First-principles data

HSE06 hybrid DFT gives the Zn-Be pair (Zn_Al–Be_Al) in wurtzite AlN in P6₃mc, hexagonal (charge +1, spin 3/2, about Cs symmetry, nucleus: N with 3 Al at 1.90 to 1.93 Å and 1 Zn at 2.11 Å, 5.29 Å from the atom with the most spin) (remark: a lower, rearranged state exists; a state with opposed spins is lower; the ground state is unsure) a net p spin on the atom (in its PAW sphere) of 0.373 electrons.
HSE06 hybrid DFT gives the O-La pair (Oᵢ–La_Al) in alpha-Al₂O₃ (charge +2, spin 1, about C1 symmetry, nucleus: O with 1 O at 1.32 Å, 2 Al at 1.88 to 2.11 Å and 1 La at 2.60 Å, 5.15 Å from the atom with the most spin) a net p spin on the atom (in its PAW sphere) of 0.244 electrons.
HSE06 hybrid DFT gives the F-Al pair (F_O–Al_Sn) in rutile SnO₂ (charge +1, spin 1/2, about Cs symmetry, nucleus: O with 1 Al at 1.93 Å and 2 Sn at 2.09 to 2.11 Å, 2.66 Å from the atom with the most spin, mean of 2 alike) a net p spin on the atom (in its PAW sphere) of 0.044 electrons.
HSE06 hybrid DFT gives the H-Ag pair (Hᵢ–Ag_Zn) in wurtzite ZnO in P6₃mc, hexagonal (charge +1, spin 1/2, about Cs symmetry, nucleus: O with 3 Zn at 2.01 Å and 1 Ag at 2.17 Å, 2.17 Å from the atom with the most spin) (remark: sensitive to the k-mesh) a net p spin on the atom (in its PAW sphere) of 0.210 electrons.
HSE06 hybrid DFT predicts that Fe incorporated on the Y sublattice in cubic Y₂O₃ (charge 0, spin 5/2, on the Y site with 6 O at a mean 2.28 Å, about S6 symmetry, nucleus: O with 1 Fe at 2.13 Å and 3 Y at 2.27 to 2.32 Å, 2.13 Å from the atom with the most spin, mean of 6 alike) has a net p spin on the atom (in its PAW sphere) of 0.086 electrons.
HSE06 hybrid DFT predicts that the Mg-C pair (Mg_Ga–C_O) in β-Ga₂O₃ (charge 0, spin 1/2, on the O site with 3 Ga at a mean 1.91 Å and the Ga site with 6 O at a mean 2.00 Å, about C1 symmetry, nucleus: O with 1 C at 1.42 Å and 2 Ga at 1.91 to 2.17 Å, 1.42 Å from the atom with the most spin) has a net p spin on the atom (in its PAW sphere) of 0.095 electrons.
HSE06 hybrid DFT gives the Y-Nb pair (Y_Hf–Nb_Hf) in monoclinic HfO₂ in P2₁/c, monoclinic (charge +1, spin 1/2, about C1 symmetry, nucleus: O with 1 Nb at 1.88 Å, 1 Hf at 2.20 Å and 1 Y at 2.23 Å, 2.88 Å from the atom with the most spin) a net p spin on the atom (in its PAW sphere) of 0.016 electrons.
HSE06 hybrid DFT predicts that Cd on Si's site in α-quartz SiO2 in P3221 (charge +1, spin 3/2, about C1 symmetry, nucleus: O with 1 Si at 1.67 Å and 1 Cd at 2.36 Å, 2.78 Å from the atom with the most spin, mean of 2 alike) (remark: a lower, rearranged state exists) has a net p spin on the atom (in its PAW sphere) of 0.699 electrons.
HSE06 hybrid DFT gives the Na-Na pair (Na_Sr–Na_Sr) in tetragonal SrTiO₃ in I4/mcm, tetragonal (charge -1, spin 1/2, about C1 symmetry, nucleus: O with 2 Ti at 1.89 to 2.08 Å and 2 Sr at 2.63 to 2.73 Å, 2.65 Å from the atom with the most spin, mean of 2 alike) (remark: this charge is never the stable one; some of the distortion may be the host's own) a net p spin on the atom (in its PAW sphere) of 0.076 electrons.
HSE06 hybrid DFT gives the vacancy-Si pair (V_O–Si_Hf) in HfZrO₄ in Pc, monoclinic (polar orthorhombic phase, Hf and Zr in alternate (001) planes, charge -1, spin 1/2, on the O site with 2 Hf and 1 Zr at a mean 2.11 Å, about C1 symmetry, nucleus: O with 1 Si at 1.72 Å and 2 Zr at 2.09 to 2.22 Å, 1.72 Å from the atom with the most spin) a net p spin on the atom (in its PAW sphere) of 0.015 electrons.
HSE06 hybrid DFT gives Ge on C's site next to O on C's site in C in Fd-3m (charge +1, spin 1/2, about Cs symmetry, nucleus: O with 2 C at 1.47 Å and 1 Ge at 1.77 Å, part of the defect, 2.09 Å from the atom with the most spin) a net p spin on the atom (in its PAW sphere) of 0.050 electrons.
HSE06 hybrid DFT gives the N-N pair (N_O–N_O) in hexagonal La₂O₃ in P3̄m1, trigonal (charge -1, spin 1/2, on the O site with 6 La at a mean 2.73 Å and the O site with 4 La at a mean 2.39 Å, about Cs symmetry, nucleus: O with 4 La at 2.37 to 2.45 Å, 3.07 Å from the atom with the most spin) (remark: this charge is never the stable one) a net p spin on the atom (in its PAW sphere) of 0.014 electrons.
HSE06 hybrid DFT gives B on Si's site next to P on Si's site in Si2N2O in Cmc21 (charge +1, spin 1/2, about C1 symmetry, nucleus: N with 3 Si at 1.70 to 1.75 Å, 2.74 Å from the atom with the most spin) (remark: not fully relaxed) a net p spin on the atom (in its PAW sphere) of 0.031 electrons.
HSE06 hybrid DFT predicts that Rh incorporated on the Ti sublattice in rutile (TiO₂) (charge +1, spin 1, about Cs symmetry, nucleus: O with 1 Rh at 1.96 Å and 2 Ti at 1.96 to 2.00 Å, 1.96 Å from the atom with the most spin, mean of 4 alike) has a net p spin on the atom (in its PAW sphere) of 0.066 electrons.
HSE06 hybrid DFT gives a B antisite on the N site in cubic BN (charge +1, spin 1/2, about Cs symmetry, nucleus: N with 4 B at 1.54 to 1.59 Å, 2.39 Å from the atom with the most spin) (remark: the ground state is unsure) a net p spin on the atom (in its PAW sphere) of 0.034 electrons.
HSE06 hybrid DFT predicts that the Fe-F pair (Fe_Ga–F_N) in α-GaN (charge +2, spin 5/2, about Cs symmetry, nucleus: N with 1 Fe at 1.91 Å and 3 Ga at 1.95 to 1.97 Å, 1.91 Å from the atom with the most spin, mean of 2 alike) has a net p spin on the atom (in its PAW sphere) of 0.123 electrons.